Compound; System; Functional; Remark; E_form from bulk monoclinic P21/c and free molecular H2O at 0 K [meV per cation]
a free-standing (-111) film of 6 cation layers cut from monoclinic (P21/c) ZrO2; with 2 H2O taken up on each face per 44 Å² cell; r2SCAN on r2SCAN+rVV10 geometries; not checked against measurements; 46.7
a free-standing (-111) film of 5 cation layers cut from monoclinic (P21/c) Hf0.5Zr0.5O2; Hf and Zr in alternate planes, with 4 H2O taken up on each face per 44 Å² cell; r2SCAN+rVV10; not checked against measurements; -109.1